Simulation summary

| compound | case | method | remark | result |
|---|---|---|---|---|
| Ir(MeCp)(chd) adsorbed on Ir(111) | chd: 1,3-cyclohexadiene | rev-vdW-DF2 | - | ZPE change on adsorption -0.06 eV; Bader charge on the adsorbate (net) 0.44 e; work function change upon adsorption at one adsorbate per 1.61 nm² -1.83 eV; maximum harmonic vibrational wavenumber of the adsorbate 3160 cm-1 |
| Al(C2H5)F2 adsorbed on Al-terminated γ-TiAl(110) | - | rev-vdW-DF2 | - | ZPE change on adsorption 0 eV; Bader charge on the adsorbate (net) -1.03 e; work function change upon adsorption at one adsorbate per 1.37 nm² 0.19 eV; maximum harmonic vibrational wavenumber of the adsorbate 2963 cm-1 |
| adsorbed SiO on Co/Si-terminated CoSi(100) | - | rev-vdW-DF2 | - | ZPE change on adsorption 0.05 eV; Bader charge on the adsorbate (net) -0.54 e; work function change upon adsorption at one adsorbate per 1.17 nm² 0.14 eV; maximum harmonic vibrational wavenumber of the adsorbate 738 cm-1 |
| Rh(MeCp)(chd) adsorbed on Rh(211) | chd: 1,3-cyclohexadiene | rev-vdW-DF2 | - | ZPE change on adsorption -0.12 eV; Bader charge on the adsorbate (net) -0.04 e; work function change upon adsorption at one adsorbate per 1.78 nm² -0.98 eV; maximum harmonic vibrational wavenumber of the adsorbate 3073 cm-1 |
| I2 on Si-terminated NbSi2(10-12) | - | rev-vdW-DF2 | some starts fell apart, so it may be short-lived | ZPE change on adsorption 0.01 eV; Bader charge on the adsorbate (net) -0.29 e; work function change upon adsorption at one adsorbate per 1.53 nm² 0.64 eV; maximum harmonic vibrational wavenumber of the adsorbate 130 cm-1 |
| cyclo-CH2CH2CH2CH2CH2CH2 adsorption structure on Mo(321) | - | rev-vdW-DF2 | - | ZPE change on adsorption -0.03 eV; Bader charge on the adsorbate (net) -0.10 e; work function change upon adsorption at one adsorbate per 1.11 nm² -0.54 eV; maximum harmonic vibrational wavenumber of the adsorbate 2966 cm-1 |
| CH2CHCHO* on Cu(111) | - | rev-vdW-DF2 | - | ZPE change on adsorption 0.02 eV; Bader charge on the adsorbate (net) -0.61 e; work function change upon adsorption at one adsorbate per 0.9 nm² -0.47 eV; maximum harmonic vibrational wavenumber of the adsorbate 3087 cm-1 |
| SiBr2I2 on the silicon-terminated (021) surface of C49-phase TiSi2 (lattice parameters a < c < b) | - | rev-vdW-DF2 | some starts fell apart, so it may be short-lived | ZPE change on adsorption 0.01 eV; Bader charge on the adsorbate (net) -0.03 e; work function change upon adsorption at one adsorbate per 1.36 nm² -0.09 eV; maximum harmonic vibrational wavenumber of the adsorbate 450 cm-1 |
| SiCl3CH3 on Si-terminated CoSi2(111) | - | rev-vdW-DF2 | - | ZPE change on adsorption 0.01 eV; Bader charge on the adsorbate (net) -0.04 e; work function change upon adsorption at one adsorbate per 1.12 nm² 0.05 eV; maximum harmonic vibrational wavenumber of the adsorbate 3036 cm-1 |
| Al(CH3)ClF on Al-terminated Al3Ta(110) | - | rev-vdW-DF2 | - | ZPE change on adsorption 0 eV; Bader charge on the adsorbate (net) -0.85 e; work function change upon adsorption at one adsorbate per 1.4 nm² 0.27 eV; maximum harmonic vibrational wavenumber of the adsorbate 2997 cm-1 |
| Al(N(CH3)2)2Cl adsorbed on Al/Co-terminated CoAl(110) | - | rev-vdW-DF2 | - | ZPE change on adsorption 0.05 eV; Bader charge on the adsorbate (net) -0.34 e; work function change upon adsorption at one adsorbate per 0.91 nm² -0.43 eV; maximum harmonic vibrational wavenumber of the adsorbate 3000 cm-1 |
| O2 adsorbed on Mo/Si-terminated tetragonal MoSi2(110) | - | rev-vdW-DF2 | some starts fell apart, so it may be short-lived | ZPE change on adsorption 0.05 eV; Bader charge on the adsorbate (net) -1.25 e; work function change upon adsorption at one adsorbate per 1.25 nm² 0.37 eV; maximum harmonic vibrational wavenumber of the adsorbate 716 cm-1 |
| C2H2 on Si-terminated TiSi(210) (b < c < a setting) | - | rev-vdW-DF2 | - | ZPE change on adsorption 0.09 eV; Bader charge on the adsorbate (net) -1.82 e; work function change upon adsorption at one adsorbate per 0.97 nm² -0.34 eV; maximum harmonic vibrational wavenumber of the adsorbate 3013 cm-1 |
| HCN on Si-terminated Mo3Si(110) | - | rev-vdW-DF2 | - | ZPE change on adsorption 0.07 eV; Bader charge on the adsorbate (net) -1.94 e; work function change upon adsorption at one adsorbate per 1.35 nm² -0.05 eV; maximum harmonic vibrational wavenumber of the adsorbate 2859 cm-1 |
| CH2CHCHCCH2 on the silicon-terminated PtSi(011) surface, Miller index referred to axes b < a < c | - | rev-vdW-DF2 | - | ZPE change on adsorption 0.08 eV; Bader charge on the adsorbate (net) -1.18 e; work function change upon adsorption at one adsorbate per 1.58 nm² -0.39 eV; maximum harmonic vibrational wavenumber of the adsorbate 3094 cm-1 |
| TaCl4 adsorbed on (10-11)-oriented ε-TaN terminated by nitrogen atoms | - | rev-vdW-DF2 | - | ZPE change on adsorption 0.03 eV; Bader charge on the adsorbate (net) -0.57 e; work function change upon adsorption at one adsorbate per 1.12 nm² 0.72 eV; maximum harmonic vibrational wavenumber of the adsorbate 332 cm-1 |